Simulation summary

SnSbSe4 (space group C2/m, no. 12) / r2SCAN+rVV10 / plasma frequency 2.74 eV / RMS Fermi velocity 4.83 ×10⁵ m/s / ρ_0λ product 32.8 ×10⁻¹⁶ Ω m² / minimum plasma frequency 1.87 eV / ħω_p (max) 3.14 eV / product of bulk resistivity and mean free path (ρ_0λ) along the optimal axis 25.8 ×10⁻¹⁶ Ω m²
Ba4HfN4 (space group P-1, no. 2) / r²SCAN / single-crystal elastic constant C11 94.0 GPa / single-crystal elastic constant C12 42.1 GPa / single-crystal elastic constant C13 44.3 GPa / single-crystal elastic constant C22 82.9 GPa / single-crystal elastic constant C23 48.2 GPa / single-crystal elastic constant C33 95.2 GPa
CaMg9Ni3 (space group C2/m) / r²SCAN / Mg–Ni nearest-neighbor distance 2.69 Å / Ca–Mg nearest-neighbor distance 3.27 Å
Cs3VBr6 (space group R-3c) / r2SCAN+U+rVV10 / magnetic moment at the V site 1.86 Bohr magnetons
Cs2MgHF3 (space group Immm, no. 71) / r²SCAN / theoretical E_g^dir 5.55 eV
Na3LiPu2O6 (space group C2/m) / r²SCAN / total magnetic moment per atom 0.00 μB per atom
Y2RhIn8 (space group P4/mmm, no. 123) / r²SCAN / perceptual lightness L* 85 / color coordinate a* -2 / CIE 1976 b* coordinate 2 / CIELAB chroma C* 3
Ba3In4Ge2 (space group C2/m, no. 12) / r²SCAN / plasma frequency 2.22 eV / RMS Fermi velocity 4.22 ×10⁵ m/s / ρ_0λ product 44.3 ×10⁻¹⁶ Ω m² / minimum plasma frequency 1.93 eV / ħω_p (max) 2.42 eV / product of bulk resistivity and mean free path (ρ_0λ) along the optimal axis 36.6 ×10⁻¹⁶ Ω m²
Ag14ZnGe (space group Amm2, no. 38) / r²SCAN / orbital-resolved DOS at E_F for Ag 4d (eV⁻¹ per Ag atom) 0.045 / orbital-resolved DOS at E_F for Zn 3d (eV⁻¹ per Zn atom) 0.007 / orbital-resolved DOS at E_F for Ge 4s (eV⁻¹ per Ge atom) 0.090 / orbital-resolved DOS at E_F for Ge 4p (eV⁻¹ per Ge atom) 0.62
Bi4Au3O12 (space group Im-3) / r²SCAN / cell volume per atom 14.9 Å³/atom
La2MnPt6B (space group R-3m, no. 166) / r²SCAN / plasma frequency 2.69 eV / RMS Fermi velocity 3.65 ×10⁵ m/s / ρ_0λ product 27.7 ×10⁻¹⁶ Ω m² / minimum plasma frequency 1.81 eV / ħω_p (max) 3.03 eV / product of bulk resistivity and mean free path (ρ_0λ) along the optimal axis 22.9 ×10⁻¹⁶ Ω m²
Ba2TiS4 (space group I4/mmm, no. 139) / r2SCAN+rVV10 / electron effective mass for density of states calculations 0.84 m_e / electron effective density of states (Nc) at 300 K 1.9e+19 cm^-3 / energy offset of the second conduction band from the first 0.78 eV / m_h* 0.70 m_e / m_h* (DOS) 1.9 m_e / effective density of states at the valence band edge at 300 K 6.3e+19 cm^-3